1. AgCu₃ (space group Imma, No. 74): SevenNet-0 (machine-learned potential) V/N 13.4 Å³ per atom
2. CaCu₄P₂ (space group P4₂/mnm, No. 136): PBEsol V/N 13.8 Å³ per atom
3. CuAgIn₂Te₄ (space group Pm, No. 6): PET-MAD-S 1.6 (machine-learned potential) V/N 31.9 Å³ per atom
4. InAl₄P₃Sb₂ (space group R3m, No. 160): r2SCAN V/N 24.9 Å³ per atom
5. Rb₂BaCd₂SeS₃ (space group Cm, No. 8): PBEsol V/N 30.9 Å³ per atom
6. TiNbMnRu (space group P4mm, No. 99): r2SCAN V/N 14.4 Å³ per atom
7. HgZnO₂ (space group R3̄m, No. 166): r2SCAN+D4 V/N 13.3 Å³ per atom
8. YScCu₂O₂TeSe (space group Imm2, No. 44): SevenNet-0 (machine-learned potential) V/N 17.0 Å³ per atom